When the interface between Nb (110) and Sc2O3 (110) (bixbyite type) is calculated with r²SCAN+rVV10 with HSE06 band edges, the Schottky barrier Φ_n is 1.53 eV.